Computed values

| compound | symmetry | method | remark | result |
|---|---|---|---|---|
| LiB4 | Cmmm | r2SCAN | - | calculated energy band gap 0.00 eV |
| Ag8 Li2 Mg5 Pb5 S20(1 2 1) | I-4 | r2SCAN | perhaps lowered by a distortion | surface energy per unit area 0.42 J m⁻² |
| MnVO3 | P-1 | r2SCAN | - | average volume per atom 10.4 Å3/atom |
| Ge1 Na1 Se4 Sr4 | P-4 | r2SCANh | - | calculated lowest direct bandgap 1.88 eV; calculated band-gap energy (incl. SOC) 1.40 eV; density 4.21 g/cm3; energy above the convex hull of competing phases 53 meV/atom |
| ScGa2Al | P-3m1 | r2SCAN | - | average volume per atom 16.8 Å3/atom |
| Ir5 Si3 | R-3m | r2SCAN | - | shear modulus G 108 GPa; Young's modulus 285 GPa |
| Hf2 O2 S1 Se1 | P4mm | r2SCAN+rVV10 | - | bulk modulus B 172 GPa |
| Ca1 Cu2 La1 Si3 Sr1 Zn1 | P6<sub>3</sub>mc | r2SCAN | - | magnetic moment per atom 0.00 μB per atom |